Computed values

Crystal, Symmetry, System, Method, Remark, Result
rhombohedral BaO3Ti, -, W_{Ti} center, DD-RSH-CAM, -, "distance from the W atom to its nearest neighbour, O (charge +2) 1.86 Å; displacement of the W atom from the lattice site (charge +2) 0.17 Å; distance from the W atom to its nearest neighbour, O (charge +1) 1.86 Å; displacement of the W atom from the lattice site (charge +1) 0.16 Å"
HfO4Zr, #65, W_{Zr} center, HSE06 hybrid DFT, this charge state isn't settled, "distance from the W atom to its nearest neighbour, O (charge -4) 2.04 Å; displacement of the W atom from the lattice site (charge -4) 0.27 Å"
rhombohedral LaAlO3, R-3c, interstitial W, r2SCAN meta-GGA, the guest may have taken a host atom's site, "distance from the W atom to its nearest neighbour, O (charge +6) 1.83 Å; distance from the W atom to its nearest neighbour, O (charge +5) 1.90 Å"